Within DFT-PBEsol, monoclinic Ba3IrO6 (barium iridium oxide) (C2/m, No. 12) (remark: not the ground state) is found to have a volume of 16 Å³/atom.
Within HISS, a neutral Mn vacancy in RbMnSe2 (I-4m2) (36-atom cell) is found to have a net spin moment of the cell of 29 μB and a largest spin moment on one atom of 4.390 μB.
Within DFT-r2SCAN, P substituting for S (site 3 of 3) in Zn6S5Te (R3) (1 in 20) is found to have a calculated widest gap near the Fermi level of 1.998 eV and a calculated gap between filled and empty levels of 0.000 eV.
The (11-20) facet of rhombohedral Mg2Pb3S3Se2 (R3m, No. 160) (film 6.0 angstroms in thickness) was studied in HISS+SOC (remark: doubtful: it includes the strain energy of another functional's geometry), where its surface energy equals 0.5 J/m2.
Within PET-OMat-S (machine-learned potential), neutral v_Ir (next to 2 Mg and 10 Zn) in monoclinic Mg-Ir-Zn compound Mg2Ir3Zn6 (C2/m, No. 12) (relative to the pure elements, supercell of 33 atoms) is found to have a defect formation energy of 1.0 eV.
Zr3Ti3Ta2N2 (Fmmm) was studied in DFT-r2SCAN, where its mean distance from Zr to its 2 nearest neighbours equals 2.271 Å.
Within DFT-HSE06, orthorhombic Zr-Pt-Zn-Al compound Zr3Pt3ZnAl2 (Amm2, No. 38) is found to have a density of states within about 0.2 eV of the Fermi level of 0.379 states/eV per atom.
Within r2SCAN+rVV10, Co substituting for Ni in HfNiSi2 (P4/nmm) (1 in 8) (remark: doubtful: it includes the strain energy of another functional's geometry) is found to have a substitution energy of 0.1 eV.
Within DFT-r2SCAN, the (100) surface of YRh2B2C (I4/mmm) (3.7 Å film) is found to have a density of states within about 0.2 eV of the Fermi level of 0.353 states/eV per atom.
tetragonal RaCdSbF (P4/nmm, No. 129) was studied in DFT-HSE06, where its calculated widest gap near the Fermi level equals 0.714 eV and its calculated gap between filled and empty levels equals 0.714 eV.
A neutral Cu vacancy (site 2 of 3) in Cu4Te2S (P21/m) (28-atom cell, from the pure elements) was studied in r2SCAN+SOC (remark: doubtful: it includes the strain energy of another functional's geometry), where its defect formation energy equals 0.5 eV.
monoclinic MgZn4Se4Te (C2, No. 5) was studied in DFT-HSE06, where its calculated band gap equals 2.1 eV.